According to DFT (r2SCAN), Pt<sub>4</sub>NiHg (P4/mmm) has a net moment of 0.30 μB/atom.
According to SCAN, SbNiF<sub>6</sub> (R-3) (at a pressure of 3 GPa) has a net moment of 0.14 μB/atom.